Computed values

Crystal; Space group; Theory; Result
tetragonal ZrMn₂Al₅; #139; r²SCAN; "reflectivity at 450 nm 52 %; reflectivity at 550 nm 52 %; reflectivity at 633 nm 56 %; reflectivity at 650 nm 55 %"
rhombohedral LaY₂Ag₂Al₇; #166; r²SCAN; "reflection dip wavelength λ_dip 400 nm; reflectance at the dip 54 %"